DFT results

Within r2SCAN-D4//ωB97X-D3(BJ), gaseous SCl3 (name: sulfur trichloride) (remark: not checked against measurements) is found to have an ionization energy without geometry relaxation of 9.39 eV, a vertical electron affinity EA_v of 2.53 eV and a vertical detachment energy of the anion of 3.94 eV.
Within CCSD(T)//ωB97X-D3(BJ), gaseous AlMe2(NH2) (name: amidodimethylaluminium) is found to have an ionization energy without geometry relaxation of 9.71 eV.
Within r2SCAN-D4//ωB97X-D3(BJ), gaseous IrCp(CO)(N2) (name: carbonyl(cyclopentadienyl)(dinitrogen)iridium) (remark: not checked against measurements) is found to have an ionization energy without geometry relaxation of 7.25 eV, an ionization energy (adiabatic) of 7.18 eV, an adiabatic electron affinity (optimised anion fragmented but still loosely held together) of 0.15 eV and a vertical photodetachment energy of the anion (loosely associated fragments) of 1.78 eV.
gaseous ZrCl2(OiPr) (name: dichloro(isopropoxo)zirconium) was studied in r2SCAN-D4//ωB97X-D3(BJ) (remark: not checked against measurements), where its ionization energy without geometry relaxation equals 7.18 eV, its ionization energy (adiabatic) equals 6.91 eV, its vertical electron affinity EA_v equals 0.65 eV, its electron affinity (adiabatic) equals 0.73 eV and its vertical detachment energy of the anion equals 0.78 eV.
Within r2SCAN-D4//ωB97X-D3(BJ), gaseous BCl(AsH3) (name: (arsine)chloroboron) (remark: not checked against measurements; the neutral has a lower form) is found to have an ionization energy without geometry relaxation of 8.75 eV, an ionization energy (adiabatic) of 6.94 eV and an AEA with rearrangement upon electron attachment of 3.48 eV.
Within B2GP-PLYP-D3(BJ)//ωB97X-D3(BJ), gaseous SnH2Me (name: dihydrido(methyl)tin) (remark: not checked against measurements) is found to have an ionization energy without geometry relaxation of 7.89 eV, an ionization energy (adiabatic) of 7.06 eV, a vertical electron affinity EA_v of 1.07 eV, an electron affinity (adiabatic) of 1.68 eV and a vertical detachment energy of the anion of 2.12 eV.
Within PBE0-D3(BJ)//ωB97X-D3(BJ), gaseous As(tBu) (name: (tert-butyl)arsenic) (remark: not checked against measurements) is found to have an ionization energy without geometry relaxation of 8.36 eV, an ionization energy (adiabatic, cation rearranged) of 7.73 eV, a vertical electron affinity EA_v of 0.77 eV, an electron affinity (adiabatic) of 0.85 eV and a vertical detachment energy of the anion of 0.85 eV.
gaseous HOCH2CH2OH (name: ethylene glycol) was studied in PBE0-D3(BJ)//ωB97X-D3(BJ), where its ionization energy without geometry relaxation equals 10.27 eV and its ionization energy (adiabatic) equals 9.36 eV.